Crystal, Case, Method, Remark, Result
low-density a-InGaZnO4 model with ρ = 5.53 g·cm⁻³, "24 In atoms, defect-free, quenched sample 7", HSE06 on r²SCAN geometries, "such values missed their lab check, which had only other elements; a learned potential made the glass", mean size of the quadrupole coupling C_Q of ¹¹⁵In (over all) 232 MHz; mean size of the quadrupole coupling C_Q of ¹¹⁵In (over the 15 bonded to 5 O) 248 MHz; mean size of the quadrupole coupling C_Q of ¹¹⁵In (over the 8 bonded to 6 O) 189 MHz
glassy In2O3, "72 In atoms, defect-free, quenched sample 2", r2SCAN, "such values missed their lab check, which had only other elements; a learned potential made the glass", mean size of the quadrupole coupling C_Q of ¹¹⁵In (over all) 199 MHz; mean size of the quadrupole coupling C_Q of ¹¹⁵In (over the 41 bonded to 5 O) 209 MHz; mean size of the quadrupole coupling C_Q of ¹¹⁵In (over the 28 bonded to 6 O) 184 MHz
amorphous indium-gallium oxide (2:1 In:Ga), "48 In atoms, defect-free, quenched sample 2", r²SCAN with semicore states, "such values missed their lab check, which had only other elements; a learned potential made the glass", mean size of the quadrupole coupling C_Q of ¹¹⁵In (over all) 224 MHz; mean size of the quadrupole coupling C_Q of ¹¹⁵In (over the 3 bonded to 4 O) 232 MHz; mean size of the quadrupole coupling C_Q of ¹¹⁵In (over the 11 bonded to 5 O) 252 MHz; mean size of the quadrupole coupling C_Q of ¹¹⁵In (over the 30 bonded to 6 O) 211 MHz; mean size of the quadrupole coupling C_Q of ¹¹⁵In (over the 4 bonded to 7 O) 238 MHz
amorphous indium-zinc oxide (1:1 In:Zn), "36 In atoms, defect-free, quenched sample 4", r²SCAN with semicore states, "such values missed their lab check, which had only other elements; a learned potential made the glass", mean size of the quadrupole coupling C_Q of ¹¹⁵In (over all) 216 MHz; mean size of the quadrupole coupling C_Q of ¹¹⁵In (over the 13 bonded to 5 O) 255 MHz; mean size of the quadrupole coupling C_Q of ¹¹⁵In (over the 23 bonded to 6 O) 193 MHz
amorphous indium gallium zinc oxide with an atomic ratio of In:Ga:Zn = 1:2:1, "18 In atoms, defect-free, quenched sample 1", LAK on r²SCAN geometries, "such values missed their lab check, which had only other elements; a learned potential made the glass", mean size of the quadrupole coupling C_Q of ¹¹⁵In (over all) 193 MHz; mean size of the quadrupole coupling C_Q of ¹¹⁵In (over the 10 bonded to 5 O) 214 MHz; mean size of the quadrupole coupling C_Q of ¹¹⁵In (over the 8 bonded to 6 O) 167 MHz
amorphous indium gallium zinc oxide with an atomic ratio of In:Ga:Zn = 3:2:1, "36 In atoms, defect-free, quenched sample 2", r2SCAN, "such values missed their lab check, which had only other elements; a learned potential made the glass", mean size of the quadrupole coupling C_Q of ¹¹⁵In (over all) 213 MHz; mean size of the quadrupole coupling C_Q of ¹¹⁵In (over the 16 bonded to 5 O) 210 MHz; mean size of the quadrupole coupling C_Q of ¹¹⁵In (over the 18 bonded to 6 O) 206 MHz
amorphous indium gallium zinc oxide with an atomic ratio of In:Ga:Zn = 4:1:1, "48 In atoms, defect-free, quenched sample 3", HSE06 on r²SCAN geometries, "such values missed their lab check, which had only other elements; a learned potential made the glass", mean size of the quadrupole coupling C_Q of ¹¹⁵In (over all) 219 MHz; mean size of the quadrupole coupling C_Q of ¹¹⁵In (over the 17 bonded to 5 O) 256 MHz; mean size of the quadrupole coupling C_Q of ¹¹⁵In (over the 29 bonded to 6 O) 198 MHz
amorphous indium gallium zinc oxide with an atomic ratio of In:Ga:Zn = 3:1:2, defect-free, r²SCAN with semicore states, "such values missed their lab check, which had only other elements; a learned potential made the glass", mean size of the quadrupole coupling C_Q of ¹¹⁵In (mean over 7 quenched samples) 224 MHz; mean size of the quadrupole coupling C_Q of ¹¹⁵In (lowest of 7 quenched samples) 209 MHz; mean size of the quadrupole coupling C_Q of ¹¹⁵In (highest of 7 quenched samples) 240 MHz; scatter (1σ) of the mean size of the quadrupole coupling C_Q of ¹¹⁵In (over 7 quenched samples) 12 MHz
amorphous indium gallium zinc oxide with an atomic ratio of In:Ga:Zn = 1:1:2, "18 In atoms, defect-free, quenched sample 5", r2SCAN, "such values missed their lab check, which had only other elements; a learned potential made the glass", mean size of the quadrupole coupling C_Q of ¹¹⁵In (over all) 224 MHz; mean size of the quadrupole coupling C_Q of ¹¹⁵In (over the 11 bonded to 5 O) 236 MHz; mean size of the quadrupole coupling C_Q of ¹¹⁵In (over the 6 bonded to 6 O) 220 MHz
amorphous In-Ga-Zn oxide (In:Ga:Zn = 2:3:1), "24 In atoms, defect-free, quenched sample 1", r²SCAN with semicore states, "such values missed their lab check, which had only other elements; a learned potential made the glass", mean size of the quadrupole coupling C_Q of ¹¹⁵In (over all) 220 MHz; mean size of the quadrupole coupling C_Q of ¹¹⁵In (over the 11 bonded to 5 O) 217 MHz; mean size of the quadrupole coupling C_Q of ¹¹⁵In (over the 12 bonded to 6 O) 223 MHz
amorphous In-Ga-Zn oxide (In:Ga:Zn = 2:1:1), "36 In atoms, defect-free, quenched sample 1", r²SCAN with semicore states, "such values missed their lab check, which had only other elements; a learned potential made the glass", mean size of the quadrupole coupling C_Q of ¹¹⁵In (over all) 219 MHz; mean size of the quadrupole coupling C_Q of ¹¹⁵In (over the 24 bonded to 5 O) 225 MHz; mean size of the quadrupole coupling C_Q of ¹¹⁵In (over the 11 bonded to 6 O) 207 MHz
amorphous indium gallium zinc oxide with an atomic ratio of In:Ga:Zn = 5:1:6, "30 In atoms, defect-free, quenched sample 1", r²SCAN with semicore states, "such values missed their lab check, which had only other elements; a learned potential made the glass", mean size of the quadrupole coupling C_Q of ¹¹⁵In (over all) 224 MHz; mean size of the quadrupole coupling C_Q of ¹¹⁵In (over the 13 bonded to 5 O) 253 MHz; mean size of the quadrupole coupling C_Q of ¹¹⁵In (over the 15 bonded to 6 O) 189 MHz
amorphous indium gallium zinc oxide with an atomic ratio of In:Ga:Zn = 1:3:6, "7 In atoms, defect-free, quenched sample 2", LAK on r²SCAN geometries, "such values missed their lab check, which had only other elements; a learned potential made the glass", mean size of the quadrupole coupling C_Q of ¹¹⁵In (over all) 186 MHz; mean size of the quadrupole coupling C_Q of ¹¹⁵In (over the 3 bonded to 5 O) 189 MHz; mean size of the quadrupole coupling C_Q of ¹¹⁵In (over the 4 bonded to 6 O) 183 MHz
amorphous indium-zinc oxide (1:3 In:Zn), "18 In atoms, defect-free, quenched sample 4", r²SCAN with semicore states, "such values missed their lab check, which had only other elements; a learned potential made the glass", mean size of the quadrupole coupling C_Q of ¹¹⁵In (over all) 193 MHz; mean size of the quadrupole coupling C_Q of ¹¹⁵In (over the 9 bonded to 5 O) 229 MHz; mean size of the quadrupole coupling C_Q of ¹¹⁵In (over the 9 bonded to 6 O) 158 MHz
amorphous indium gallium zinc oxide with an atomic ratio of In:Ga:Zn = 5:1:3, "40 In atoms, defect-free, quenched sample 1", LAK on r²SCAN geometries, "such values missed their lab check, which had only other elements; a learned potential made the glass", mean size of the quadrupole coupling C_Q of ¹¹⁵In (over all) 176 MHz; mean size of the quadrupole coupling C_Q of ¹¹⁵In (over the 13 bonded to 5 O) 215 MHz; mean size of the quadrupole coupling C_Q of ¹¹⁵In (over the 27 bonded to 6 O) 158 MHz
amorphous In-Ga-Zn oxide (In:Ga:Zn = 2:1:2), "28 In atoms, defect-free, quenched sample 1", r2SCAN, "such values missed their lab check, which had only other elements; a learned potential made the glass", mean size of the quadrupole coupling C_Q of ¹¹⁵In (over all) 208 MHz; mean size of the quadrupole coupling C_Q of ¹¹⁵In (over the 16 bonded to 5 O) 211 MHz; mean size of the quadrupole coupling C_Q of ¹¹⁵In (over the 9 bonded to 6 O) 202 MHz
amorphous indium gallium zinc oxide with an atomic ratio of In:Ga:Zn = 1:3:2, defect-free, r2SCAN, "such values missed their lab check, which had only other elements; a learned potential made the glass", mean size of the quadrupole coupling C_Q of ¹¹⁵In (mean over 6 quenched samples) 208 MHz; mean size of the quadrupole coupling C_Q of ¹¹⁵In (lowest of 6 quenched samples) 176 MHz; mean size of the quadrupole coupling C_Q of ¹¹⁵In (highest of 6 quenched samples) 251 MHz; scatter (1σ) of the mean size of the quadrupole coupling C_Q of ¹¹⁵In (over 6 quenched samples) 25 MHz
amorphous In-Ga-Zn oxide (In:Ga:Zn = 1:1:4), defect-free, HSE06 on r²SCAN geometries, "such values missed their lab check, which had only other elements; a learned potential made the glass", mean size of the quadrupole coupling C_Q of ¹¹⁵In (mean over 4 quenched samples) 211 MHz; mean size of the quadrupole coupling C_Q of ¹¹⁵In (lowest of 4 quenched samples) 199 MHz; mean size of the quadrupole coupling C_Q of ¹¹⁵In (highest of 4 quenched samples) 226 MHz; scatter (1σ) of the mean size of the quadrupole coupling C_Q of ¹¹⁵In (over 4 quenched samples) 12 MHz
amorphous In-Ga-Zn oxide (In:Ga:Zn = 2:2:1), "28 In atoms, defect-free, quenched sample 1", r2SCAN, "such values missed their lab check, which had only other elements; a learned potential made the glass", mean size of the quadrupole coupling C_Q of ¹¹⁵In (over all) 197 MHz; mean size of the quadrupole coupling C_Q of ¹¹⁵In (over the 12 bonded to 5 O) 209 MHz; mean size of the quadrupole coupling C_Q of ¹¹⁵In (over the 15 bonded to 6 O) 181 MHz
amorphous indium-gallium oxide (1:1 In:Ga), "36 In atoms, defect-free, quenched sample 4", r²SCAN with semicore states, "such values missed their lab check, which had only other elements; a learned potential made the glass", mean size of the quadrupole coupling C_Q of ¹¹⁵In (over all) 235 MHz; mean size of the quadrupole coupling C_Q of ¹¹⁵In (over the 16 bonded to 5 O) 248 MHz; mean size of the quadrupole coupling C_Q of ¹¹⁵In (over the 15 bonded to 6 O) 218 MHz; mean size of the quadrupole coupling C_Q of ¹¹⁵In (over the 3 bonded to 7 O) 170 MHz
amorphous In-Ga-Zn oxide (In:Ga:Zn = 3:1:1), defect-free, LAK on r²SCAN geometries, "such values missed their lab check, which had only other elements; a learned potential made the glass", mean size of the quadrupole coupling C_Q of ¹¹⁵In (mean over 4 quenched samples) 197 MHz; mean size of the quadrupole coupling C_Q of ¹¹⁵In (lowest of 4 quenched samples) 184 MHz; mean size of the quadrupole coupling C_Q of ¹¹⁵In (highest of 4 quenched samples) 205 MHz; scatter (1σ) of the mean size of the quadrupole coupling C_Q of ¹¹⁵In (over 4 quenched samples) 10 MHz
amorphous In-Ga-Zn oxide (In:Ga:Zn = 10:1:1), "60 In atoms, defect-free, quenched sample 3", LAK on r²SCAN geometries, "such values missed their lab check, which had only other elements; a learned potential made the glass", mean size of the quadrupole coupling C_Q of ¹¹⁵In (over all) 196 MHz; mean size of the quadrupole coupling C_Q of ¹¹⁵In (over the 4 bonded to 4 O) 215 MHz; mean size of the quadrupole coupling C_Q of ¹¹⁵In (over the 22 bonded to 5 O) 215 MHz; mean size of the quadrupole coupling C_Q of ¹¹⁵In (over the 31 bonded to 6 O) 181 MHz; mean size of the quadrupole coupling C_Q of ¹¹⁵In (over the 3 bonded to 7 O) 187 MHz
amorphous indium gallium zinc oxide with an atomic ratio of In:Ga:Zn = 4:2:3, "32 In atoms, defect-free, quenched sample 2", r2SCAN, "such values missed their lab check, which had only other elements; a learned potential made the glass", mean size of the quadrupole coupling C_Q of ¹¹⁵In (over all) 204 MHz; mean size of the quadrupole coupling C_Q of ¹¹⁵In (over the 14 bonded to 5 O) 203 MHz; mean size of the quadrupole coupling C_Q of ¹¹⁵In (over the 16 bonded to 6 O) 193 MHz
amorphous indium-gallium oxide (3:1 In:Ga), "54 In atoms, defect-free, quenched sample 2", LAK on r²SCAN geometries, "such values missed their lab check, which had only other elements; a learned potential made the glass", mean size of the quadrupole coupling C_Q of ¹¹⁵In (over all) 217 MHz; mean size of the quadrupole coupling C_Q of ¹¹⁵In (over the 20 bonded to 5 O) 233 MHz; mean size of the quadrupole coupling C_Q of ¹¹⁵In (over the 31 bonded to 6 O) 197 MHz